trigonal BaFeSeO6 (space group P312), with the lattice vectors of BaFeTeO6
functional: r2SCAN
mean nearest-neighbor separation: 1.949 Å
mean Se-site bond distance (CN = 6): 1.840 Å